Calculations on the (010) surface of RbBeCl3 (Cmc21) (20.6 Å film) with MS2 yield an ionization potential (IP) of 7.0 eV.